First-principles data

formula & symmetry & system & measured & theory & result \\
\hline
V$_2$Cs$_2$HF$_5$ & Amm2 & - & - & r2SCAN+U & calculated minimum vertical gap between the valence and conduction bands 3.33 eV \\
WMgTeO$_6$ & P2$_1$2$_1$2 & - & - & GGA-PBE & magnetization M 0.0 μB/atom \\
RbPdF3 & Pm-3m & - & density = 5.2 g/cm³ (cubic perovskite, single crystal, X-ray) & HSE06 & calculated minimum vertical gap between the valence and conduction bands 4.02 eV; mass density 5.10 g/cm³ \\
SnHfO$_4$ & P2/c & - & - & r2SCANh & calculated minimum vertical gap between the valence and conduction bands 5.19 eV; mass density 8.33 g/cm³; energy relative to competing phases 30 meV atom⁻¹ \\
KB$_5$C & P4/mmm & - & - & r²SCAN & mass density 2.49 g/cm³; energy relative to competing phases -38 meV atom⁻¹; atomization energy per atom 5.75 eV/atom; total DOS at the Fermi energy 0.028 per eV per atom \\
MgSiO3 & Pna21 & - & MgSiO3 (enstatite, Pbca): band gap = 8.8 eV (300 K, normal-incidence specular reflectance); MgSiO3 (phase not stated): density = 3.19 g/cm³ (monoclinic) & r2SCAN0 & calculated minimum vertical gap between the valence and conduction bands 8.11 eV; mass density 3.22 g/cm³; energy relative to competing phases 7 meV atom⁻¹ \\
Al$_3$FeZr$_2$ & Pmna & - & - & r²SCAN & mass density 5.21 g/cm³; energy relative to competing phases -8 meV atom⁻¹; atomization energy per atom 4.99 eV/atom; total DOS at the Fermi energy 0.68 per eV per atom \\
OsCrSr$_2$O$_6$ & R$\bar{3}$ & transition: Curie & - & r2SCAN linear response, mean field & mean-field T$_C$ from linear-response exchange parameters 797 K \\
simple hexagonal germanium & - & - & - & GGA-PBE & magnetization M 0.0 μB/atom \\
TiAuCsTeSe$_2$ & Cmcm & - & - & r2SCAN+rVV10 & formation energy from the elements -0.9 eV/atom \\
Al$_2$Mg$_2$Te$_2$S$_3$ & C2 & - & - & r2SCAN+rVV10 & mass density 3.20 g/cm³; atomization energy per atom 3.91 eV/atom \\
PuB6 & Pm-3m & - & - & GGA-PBE & formation energy from the elements -0.4 eV/atom \\
Ge$_3$O$_9$B$_2$ & P$\bar{6}$m2 & - & - & GGA-PBE & formation energy from the elements -1.8 eV/atom \\
Ni$_3$Ta$_3$B$_2$P & P$\bar{6}$2m & - & - & r²SCAN & cell volume per atom 12 Å^3/atom \\
TiMgLi$_2$O$_4$ & I$\bar{4}$m2 & - & - & GGA-PBE & cell volume per atom 9 Å^3/atom \\
SrCu4As2 & R-3m & - & - & r²SCAN & mass density 6.93 g/cm³; energy relative to competing phases 20 meV atom⁻¹; atomization energy per atom 3.71 eV/atom; total DOS at the Fermi energy 0.21 per eV per atom \\